Calculated properties

formula & symmetry & case & method & remark & result \\
\hline
tetragonal InBi (indium bismuthide) & P4/nmm, tetragonal & (100) surface plane, 14.9-Å-thick slab & WC & - & DOS near E$_F$ (about ±0.2 eV) 0.439 states/eV per atom \\
tetragonal Ru$_2$Al$_3$ & I4/mmm, tetragonal & - & LDA & - & DOS near E$_F$ (about ±0.2 eV) 0.271 states/eV per atom \\
Rh & - & (111) film, about 11 Å thick, with Ir for the outermost Rh & LDA & - & DOS near E$_F$ (about ±0.2 eV) 1.326 states/eV per atom \\
orthorhombic Si$_2$CGe & Pmn2$_1$, orthorhombic & (100) surface plane, 5.0-Å-thick slab & PBE & - & DOS near E$_F$ (about ±0.2 eV) 0.452 states/eV per atom \\
orthorhombic ordered TaAs$_{0.5}$P$_{0.5}$ & Imm2, orthorhombic & (010) surface plane, 8.4-Å-thick slab & LDA & - & DOS near E$_F$ (about ±0.2 eV) 0.640 states/eV per atom \\
VPtSi & F-43m & - & PBE & - & DOS near E$_F$ (about ±0.2 eV) 0.805 states/eV per atom; mean carrier speed at the Fermi energy 1.636 10⁵ m/s; DOS spin polarization near E$_F$ 98.80 %; maximum atom-resolved spin moment 1.036 μB \\
hexagonal NiSe & P63/mmc & - & LDA & - & DOS near E$_F$ (about ±0.2 eV) 0.651 states/eV per atom; mean carrier speed at the Fermi energy 4.267 10⁵ m/s \\
hexagonal HfN (hafnium mononitride) & P6$_3$/mmc, hexagonal & (10$\bar{1}$0) surface plane, 10.9-Å-thick slab & MS2 & - & DOS near E$_F$ (about ±0.2 eV) 0.376 states/eV per atom \\
hexagonal Hf$_3$Sb & P6$_3$/mmc, hexagonal & - & PBEsol & - & DOS near E$_F$ (about ±0.2 eV) 1.202 states/eV per atom \\
orthorhombic Mn$_2$RuGe & Ama2, orthorhombic & - & RPBE & doubtful & DOS near E$_F$ (about ±0.2 eV) 0.501 states/eV per atom; DOS spin polarization near E$_F$ 84.28 %; maximum atom-resolved spin moment 2.922 μB \\
rutile vanadium dioxide & P4$_2$/mnm, tetragonal & (100) surface plane, 6.9-Å-thick slab & PBE & - & DOS near E$_F$ (about ±0.2 eV) 0.414 states/eV per atom; DOS spin polarization near E$_F$ 95.87 %; maximum atom-resolved spin moment 1.099 μB \\
orthorhombic platinum silicide & Pnma, orthorhombic & (001) surface plane, 11.8-Å-thick slab & PBEsol & - & DOS near E$_F$ (about ±0.2 eV) 0.289 states/eV per atom \\